First-principles data

Pd2SbHg (Fm-3m), neutral Sb vacancy (V_{Sb}), 32-atom cell, from the pure elements
functional: PET-OMAD-S (machine-learned potential)
formation enthalpy: 1.13 eV

Ge2Si (Pm), neutral Si vacancy (site 4 of 4), 24-atom cell, Si-rich
functional: vdW-DF-cx
remark: doubtful: it includes the strain energy of another functional's geometry
formation enthalpy: 2.11 eV

gallium(II) telluride, neutral Ga-on-Te antisite defect (Ga_{Te}) in a sheet, 36-atom cell, Ga-rich
functional: WC
remark: doubtful: it includes the strain energy of another functional's geometry
formation enthalpy: 1.56 eV

InAlPAs (R3m), neutral As interstitial, under -1.5% of biaxial strain in the (0001) plane (on the ordered crystal's own axes), 28-atom cell, from the pure elements
functional: PBE+D3(BJ)
remark: doubtful: it includes the strain energy of another functional's geometry
formation enthalpy: 2.61 eV

D022 TaAl3 (I4/mmm), neutral Al vacancy (site 1 of 2), 36-atom cell, Ta-rich
functional: PET-OMat-S (machine-learned potential)
formation enthalpy: 1.51 eV

Zn2SeTe (R3m), neutral Te-on-Se antisite defect (Te_{Se}), under +0.5% of biaxial strain in the (0001) plane ({111} on the underlying cubic axes), 28-atom cell, from the pure elements
functional: PET-MAD-S 1.6 (machine-learned potential)
formation enthalpy: 0.48 eV

magnesium zinc oxide (MgZnO2) (R-3m), neutral O vacancy (V_{O}), 28-atom cell, from the pure elements
functional: r2SCAN+D4
remark: doubtful: it includes the strain energy of another functional's geometry
formation enthalpy: 5.83 eV

TiSi5C6 (P3m1), neutral Si vacancy (V_{Si}) (site 2 of 5), 48-atom cell, from the pure elements
functional: DFT-PBE
remark: doubtful: it includes the strain energy of another functional's geometry
formation enthalpy: 6.56 eV

ZnIn6GeN8 (P3m1), neutral N vacancy (V_{N}) (site 2 of 4), 32-atom cell, from the pure elements
functional: PW91
remark: doubtful: it includes the strain energy of another functional's geometry
formation enthalpy: 2.01 eV

Al3As2Sb (I-4m2), neutral Al-on-As antisite, 30-atom cell, from the pure elements
functional: LAK
remark: doubtful: it includes the strain energy of another functional's geometry
formation enthalpy: 3.84 eV

tantalum niobium titanium nitride (TaNbTiN3) (P3), neutral Ta vacancy (V_{Ta}), 36-atom cell, from the pure elements
functional: RPBE
remark: doubtful: it includes the strain energy of another functional's geometry
formation enthalpy: 4.95 eV

Hf2CN (R-3m), neutral Hf vacancy (V_{Hf}), 28-atom cell, from the pure elements
functional: DFT-PBEsol
formation enthalpy: 5.57 eV

zirconium platinum silicide (ZrPtSi2) (Pmn2_1), neutral Pt-on-Zr antisite defect (Pt_{Zr}), 32-atom cell, from the pure elements
functional: DFT-PBE
remark: doubtful: it includes the strain energy of another functional's geometry
formation enthalpy: 2.18 eV

TiSnTaS6 (P3m1), neutral S vacancy (site 3 of 6), 36-atom cell, from the pure elements
functional: PBE+D3(BJ)
formation enthalpy: 3.34 eV

epsilon-tantalum mononitride (P-62m), neutral N vacancy (V_{N}), 36-atom cell, Ta-rich
functional: rev-vdW-DF2
remark: doubtful: it includes the strain energy of another functional's geometry
formation enthalpy: 0.97 eV

LuAsO4 (I41/amd), neutral As vacancy, 48-atom cell, from the pure elements
functional: DFT-PBE
remark: doubtful: it includes the strain energy of another functional's geometry
formation enthalpy: 7.25 eV

Si2GeO6 (C2), neutral O vacancy (V_{O}) (site 3 of 3), 54-atom cell, from the pure elements
functional: DFT-PBE
formation enthalpy: 5.10 eV

TeSe5 (P1), neutral Se vacancy (V_{Se}) (site 5 of 5), 30-atom cell, Te-rich
functional: DFT-PBE
remark: doubtful: it includes the strain energy of another functional's geometry
formation enthalpy: 0.71 eV

Mg4Se3Te (P3m1), neutral Te vacancy (V_{Te}), 32-atom cell, from the pure elements
functional: DFT-PBE
remark: doubtful: it includes the strain energy of another functional's geometry
formation enthalpy: 2.69 eV

Ga2TeSe (P3m1), neutral Ga-on-Te antisite defect (Ga_{Te}) (site 2 of 2), 32-atom cell, from the pure elements
functional: PBE+D3(BJ)
remark: doubtful
formation enthalpy: 2.03 eV

LiCl (Immm), neutral Cl interstitial, under +1.5% of biaxial strain in the (110) plane, 54-atom cell, Cl-rich
functional: SevenNet-0+D3(BJ) (machine-learned potential)
formation enthalpy: 2.16 eV

spinel iron(II) chromite, neutral Li at an interstitial site (Li_{i}), 28-atom cell, from the pure elements
functional: revPBE
remark: doubtful: it includes the strain energy of another functional's geometry
formation enthalpy: 0.78 eV

cadmium mercury telluride (CdHgTe2) (P-4m2), neutral Hg-on-Cd antisite defect (Hg_{Cd}), 32-atom cell, from the pure elements
functional: DFT-PBEsol
remark: doubtful
formation enthalpy: 0.45 eV

mercury zinc telluride (HgZn4Te5) (Cm), neutral Hg-on-Te antisite defect (Hg_{Te}) (site 1 of 5), 30-atom cell, from the pure elements
functional: DFT-PBEsol
remark: doubtful: it includes the strain energy of another functional's geometry
formation enthalpy: 2.67 eV